Formula	Space group	Case	expt.	Theory	Remark	Result
La<sub>2</sub>ZnP<sub>2</sub>Te (11-20)	P-6m2, no. 187	thickness t = 6.9 Å	-	RPBE	-	electron affinity (EA) 2.96 eV
NbPSe (001)	Immm, no. 71	thickness t = 18.6 Å	-	DFT-LDA	-	WF 5.20 eV
In2GaPAs2	P3m1	-	-	GGA-PBEsol	-	cell length a 4.154 Å; lattice constant c 10.23 Å
delta′-niobium nitride (10-10)	P6<sub>3</sub>/mmc, no. 194	thickness t = 5.1 Å	-	rVV10	doubtful: it includes the strain energy of another functional's geometry	γ<sub>surf</sub> 2.33 J m⁻²
lonsdaleite (C)	P63/mmc	(10-10) surface, 8.7 Å film, hydrogen-capped	-	r²SCAN+D4	-	electron affinity (EA) 0.49 eV
TiAgAl2	P4/mmm	(110) surface, 10.2 Å film	-	PET-OMAD-S (machine-learned potential)	-	γ<sub>surf</sub> 1.52 J m⁻²
GeSb<sub>2</sub>Se<sub>2</sub>Te<sub>2</sub>	Cm, no. 8	2D form, number of layers: 2	-	rVV10	-	mean nearest-neighbour (NN) spacing 2.863 Å; distance between the outermost atomic planes 25.13 Å; average interlayer distance d 13.84 Å
NiAs-type platinum monobismuthide (10-10)	-	thickness t = 11.3 Å	-	SevenNet-0 (machine-learned potential)	-	γ<sub>surf</sub> 0.46 J m⁻²
Ba<sub>3</sub>B<sub>6</sub>Sn<sub>2</sub>O<sub>16</sub>	P-1, no. 2	-	-	MACE-MPA-0 (machine-learned potential)	-	Voigt–Reuss–Hill shear modulus 31.49 GPa; Hill-averaged Young's modulus 81.91 GPa; maximum zone-centre vibrational frequency of the computational cell 1301 1/cm; polycrystalline Poisson's ratio ν (Hill average) 0.301; longitudinal sound velocity v<sub>l</sub> (polycrystalline) 4.902 km/s; transverse wave speed c<sub>T</sub> in a polycrystalline solid 2.618 km/s
AlIn<sub>3</sub>P<sub>2</sub>Sb<sub>2</sub>	R3m, no. 160	neutral point defect V<sub>Al</sub>, 32-atom supercell	-	GGA-PBEsol	-	mean radial shift ⟨Δr⟩ of the defect's first neighbours (negative if inward) -0.463 Å; largest displacement of a host atom 2.041 Å
GaAs	P63/mmc	-	GaAs (F-43m): formation enthalpy = -71 kJ/mol (298 K)	PET-OMat-S (machine-learned potential)	-	ΔE<sub>f</sub> 0.00 eV atom⁻¹
titanium niobium nitride Ti<sub>2</sub>NbN<sub>3</sub>	I4/mmm, no. 139	(110) surface, thickness t = 8.6 Å	-	WC	-	WF 2.96 eV
HfTiW4	F-43m	-	-	AM05	-	DOS within ~0.4 eV of E<sub>F</sub> 0.488 states/eV per atom
Hf-Nb compound HfNb<sub>2</sub>	P-3m1, no. 164	-	-	r²SCAN+rVV10	-	DOS within ~0.2 eV of E<sub>F</sub> 1.425 states/eV per atom
1T-tin diselenide	P-3m1, no. 164	2D form, number of layers: 4	SnSe2 (P-3m1): electron affinity = 5.18 eV (n-type)	HSE06@PBE	-	electron affinity (EA) 5.13 eV
CuPt-ordered InP<sub>0.5</sub>As<sub>0.5</sub>	-	point defect Si<sub>In</sub> (next to 3 As and 1 P), site fraction 1/14	-	r²SCAN	doubtful	substitution energy 1.06 eV
Co2HfSi2	I4/mmm	(100) surface, 7.4 Å film	-	GGA-PBE	doubtful: it includes the strain energy of another functional's geometry	γ<sub>surf</sub> 2.55 J m⁻²
GeBi<sub>2</sub>Te<sub>4</sub>	R-3m, no. 166	2D form, layer number N = 1	-	HSE	-	electron affinity (EA) 4.22 eV
Ni4MnAl3	Im-3m	-	-	GGA-PBEsol	not the ground state	V/N 11.7 Å³ per atom
NdNi2Si2(100)	I4/mmm, tetragonal	thickness t = 4.0 Å	-	GGA-PBEsol	-	theoretical band gap 0.00 eV
GeSi3O8	P2/m	neutral Si vacancy (site 2 of 2), 48-atom cell	-	GGA-PBEsol	-	mean radial shift ⟨Δr⟩ of the defect's first neighbours (negative if inward) 0.133 Å; largest displacement of a host atom 0.168 Å
HgSiCSe	-	neutral point defect Si<sub>Se</sub> in a sheet, in-plane strain ε<sub>xx</sub> = ε<sub>yy</sub> = +1.5%, 36 atoms per cell, elemental reference states	-	GGA-PBE	-	defect formation energy 0.56 eV
ZnSnAsSb	R3m	(11-20) surface, 6.4 Å film	-	PW91	-	theoretical band gap 0.00 eV
Sc<sub>2</sub>SeTe<sub>2</sub>	R-3m, no. 166	2D form, number of layers: 2	-	PBE+D2	-	DOS within ~0.2 eV of E<sub>F</sub> 0.106 states/eV per atom